Computed values

* an O vacancy near the interface of amorphous SiO2 on amorphous InGaZnO4, 1.6 Å into the amorphous SiO2 from interface 1: TASK (remark: one site in one model; one charge is only metastable; a nearby site is lower; a lower state of another sort isn't counted; the same calculation in HSE06 missed its lab check) Fermi level above the amorphous InGaZnO4 VBM at which charge states +2 and +1 have equal formation energy 3.67 eV